When InGaAl2P2Sb2 (#8) is calculated with DFT (PBEsol) (remark: doubtful: the gap is so narrow that the bands may be crossed or inverted), the computed minimum vertical band gap is 0.090 eV. We ran HISS+SOC on an isolated sheet of TeAsI (#11) (4 monolayers) and found that its computed minimum vertical band gap is 1.403 eV. We ran HSE06 hybrid DFT on the Cs2RbScF6 (110) surface (#225) (13.2 Å slab) and found that its computed minimum vertical band gap is 7.217 eV. When the lanthanum indate (010) surface (#11) (8.2 Å slab) is calculated with TASK, the computed minimum vertical band gap is 4.073 eV. We ran BEEF-vdW on an isolated sheet of BiSb2GaSe6 (#8) (2 monolayers) and found that its computed minimum vertical band gap is 0.727 eV. When the (010) surface of CsVCl6 (C2/m) (13.8 Å film) is calculated with DFT (PBEsol), the computed minimum vertical band gap is 0.859 eV. When the In3AlAs2Sb2 (11-20) surface (#156) (10.9 Å slab) is calculated with HSE06 hybrid DFT, the computed minimum vertical band gap is 1.319 eV. We ran DFT (PBEsol) on NaLiTe (#129) and found that its computed minimum vertical band gap is 2.300 eV. When ZnAlAsSe (#160) is calculated with TASK, the computed minimum vertical band gap is 2.887 eV. We ran GW (G0W0@r²SCAN) on BiAlO3 (#54) and found that its computed minimum vertical band gap is 3.738 eV. When the (11-20) surface of InAl3Sb4 (R3m) (8.8 Å film) is calculated with HSE06 hybrid DFT, the computed minimum vertical band gap is 1.756 eV. We ran DFT (PBEsol) on the BaCaZnAs2 (110) surface (#36) (8.4 Å slab) and found that its computed minimum vertical band gap is 1.226 eV.